First-principles data

According to r2SCAN+D3(BJ), Ba2LaSbO6 (Fm-3m) (on the lattice of Ba2YSbO6) (remark: without LO-TO splitting) has a top zone-centre optical mode of 856 1/cm. According to SevenNet-l3i5 (machine-learned potential), TiV$_{4}$W (F$\bar{4}$3m) (-2% biaxial strain parallel to (001)) (remark: without LO-TO splitting) has a top zone-centre optical mode of 297 1/cm.